First-principles data

Formula; System; Functional; Remark; Result
an isolated pair of neutral Sr and Os atoms; lowest electronic state found, head-on collision, by centre-of-mass energy; scalar-relativistic LDA; not checked against measurements; "turning-point distance for a collision energy of 300 eV 0.939 Å; turning-point distance for a collision energy of 1000 eV 0.701 Å; turning-point distance for a collision energy of 3000 eV 0.516 Å"
splitting of adsorbed SiBrI3 into adsorbed SiBrI2 and one iodine adatom on the silicon-terminated (210) face of TiSi (axis lengths b < c < a); -; rev-vdW-DF2; "not checked against measurements; an adsorbate has partly split"; ΔE_rxn (species adsorbed separately) -0.84 eV
monoclinic hafnium oxide; silver at an interstitial site (Ag_i); r²SCAN; "the spin is unsure; a lower state may be missing"; "number of singly occupied orbitals in the +3 charge state 0.0; number of singly occupied orbitals in the +2 charge state 1; number of singly occupied orbitals in the +1 charge state 0.0; number of singly occupied orbitals in the -1 charge state 0.0; local magnetic moment on the Ag atom in charge state +2, within its PAW sphere 0.37 μB"
amorphous MoO3 with 4.1 OH per nm² (a model of molybdenum's native oxide); reaction O-H* + MoO2(acac)2 → O-MoO(OH)(acac)2* (MoO2(acac)2 = bis(acetylacetonato)dioxomolybdenum), 1.46 nm² cell, gas at 10 Pa; transition-state theory on rev-vdW-DF2//r²SCAN+rVV10; "this method missed its lab check on sticking probabilities; an upper limit; from a constrained structure, not a true saddle; one patch of a glass that a learned potential made; the product can fall back, so it assumes a further step that takes 1 s; with estimated vibrations"; "log10 of the net turnover frequency in s⁻¹ at 150 °C, neglecting competing reactions -14.5; log10 of the net turnover frequency in s⁻¹ at 250 °C, neglecting competing reactions -13.0; log10 of the net turnover frequency in s⁻¹ at 350 °C, neglecting competing reactions -13.7; log10 of the net turnover frequency in s⁻¹ at 450 °C, neglecting competing reactions -14.1"
Rh(CH2CHCH2)(CO)2 on the mixed aluminum/rhodium-terminated RhAl (110) surface; -; optB88-vdW//rev-vdW-DF2; the same calculation in rev-vdW-DF2 missed its lab check on binding energies; "G_ads (harmonic), 10 Pa, 200 °C -1.42 eV; G_ads (harmonic), 10 Pa, 300 °C -1.13 eV; G_ads (harmonic), 10 Pa, 400 °C -0.83 eV"
H2O2 adsorbed on bare InP(110); coverage 0.68 per nm², intact; ωB97M-V//r²SCAN+rVV10; "the same calculation in r2SCAN+rVV10 missed its lab check; at best metastable, as a reacted form is lower in r2SCAN+rVV10"; adsorption energy (negative if bound) -0.89 eV
Pca2₁ Hf0.5Zr0.5O2 with 6.25% Lu on cation sites, compensated by vacancies on 1.56% of O sites; (001) layer biaxially strained by 0%, one Hf15Zr15Lu2O63 quasirandom cell, no configurational averaging; HSE06 on r²SCAN+rVV10 geometries; not checked against measurements; calculated bandgap (counting any defect levels) 4.93 eV
clean (001)-oriented C54 TiSi2 surface; "surface Ti atom (bonded to 7 Si, and to Cl of the adsorbate; 0.1 Å above the adsorbate-free surface's top heavy atom) beside reacted AlMe2Cl (inserted into a surface bond), coverage 0.64 × 10¹⁴ cm⁻²"; PBEsol ΔSCF on r²SCAN+rVV10 geometries; "its lab check passed, but had no case like this; the thin slab distorts; the surface is metastable, as it has a lower form; its calibration, in a metal, may not carry over; other products may be lower"; binding energy E_b of the titanium 2p3/2 level with respect to the Fermi energy after calibration to one experimental line 453.99 eV